{"compound": "ZnCuS2", "space_group": "P-4m2", "method": "DFT-LDA", "spin-fluctuation repulsion parameter μₛ": 0.13}